At the rev-vdW-DF2 level, an ordered monolayer of the phosphonic acid C18H39O3P (R-PO(OH)2 → RPO3H* + H*, R = octadecyl, H* on a surface anion) on clean rutile GeO2 (110) surface (4.2 molecules per nm², 3 per cell) (remark: this kind of calculation missed its lab check; sensitive to the slab's thickness; such tilts were far too large; not every molecule is bonded to the surface; protons moved, so the layer isn't quite the equation's product) shows a mean polar angle of the tail axes w.r.t. the surface normal of 41.3 °.
According to rev-vdW-DF2, an ordered monolayer of the thiol C7H8S (R-SH → RS* + ½ H2, R = benzyl) on bare Pt(111) surface (5 molecules per nm², 2 per cell) (remark: this kind of calculation missed its lab check; such tilts were far too large) has a mean polar angle of the tail axes w.r.t. the surface normal of 12.5 °.
According to rev-vdW-DF2, an ordered monolayer of the alkyne C20H38 (R-C≡CH → RCC* + ½ H2, R = octadecyl) on bare TiN(100) (4.48 molecules per nm², 2 per cell) (remark: this kind of calculation missed its lab check; such tilts were far too large) has a mean polar angle of the tail axes w.r.t. the surface normal of 36.5 °.
According to rev-vdW-DF2, an ordered monolayer of the silanetriol C12H28O3Si (O-H* + R-Si(OH)3 → O-Si(OH)2R* + H2O, R = dodecyl) on Si(111), with one OH on each top Si atom (3.13 molecules per nm², 2 per cell) (remark: this kind of calculation missed its lab check; such tilts were far too large; the silanes aren't cross-linked) has a mean polar angle of the tail axes w.r.t. the surface normal of 57.5 °.
According to rev-vdW-DF2, an ordered monolayer of the silanetriol C12H25F3O3Si (O-H* + R-Si(OH)3 → O-Si(OH)2R* + H2O, R = 12,12,12-trifluorododecyl) on 4H-SiC(0001), with one OH on each top Si atom (4.88 molecules per nm², 2 per cell) (remark: this kind of calculation missed its lab check; on the hexagonally stacked one of this polytype's two terraces; such tilts were far too large; the silanes aren't cross-linked) has a mean polar angle of the tail axes w.r.t. the surface normal of 26.5 °.
At the rev-vdW-DF2 level, an ordered monolayer of the carboxylic acid C5H10O2 (R-COOH → RCOO* + ½ H2, R = butyl) on bare Ti(0001) surface (5.39 molecules per nm², 2 per cell) (remark: this kind of calculation missed its lab check; r2SCAN+rVV10's magnetism here may be an artefact; such tilts were far too large; a carboxylate has bent over, and binds through its carbon too; without spin, though the layer may be magnetic) shows a mean polar angle of the tail axes w.r.t. the surface normal of 37 °.
According to rev-vdW-DF2, an ordered monolayer of the carboxylic acid C13H23F3O2 (R-COOH → RCOO* + H*, R = 12,12,12-trifluorododecyl, H* on a surface anion) on adsorbate-free wurtzite-structure ZnO(10-10) (3.98 molecules per nm², 2 per cell) (remark: this kind of calculation missed its lab check; such tilts were far too large) has a mean polar angle of the tail axes w.r.t. the surface normal of 44 °.
At the rev-vdW-DF2 level, an ordered monolayer of the carboxylic acid C13H26O2 (R-COOH → RCOO* + ½ H2, R = dodecyl) on bare Nb(110) surface (3.72 molecules per nm², 2 per cell) (remark: this kind of calculation missed its lab check; such tilts were far too large; a carboxylate has bent over, and binds through its carbon too) shows a mean polar angle of the tail axes w.r.t. the surface normal of 50 °.
According to rev-vdW-DF2, an ordered monolayer of the carboxylic acid C12H24O3 (R-COOH → RCOO* + ½ H2, R = 11-hydroxyundecyl) on bare Ta(110) surface (5.21 molecules per nm², 2 per cell) (remark: this kind of calculation missed its lab check; such tilts were far too large; a carboxylate has bent over, and binds through its carbon too) has a mean polar angle of the tail axes w.r.t. the surface normal of 6.5 °.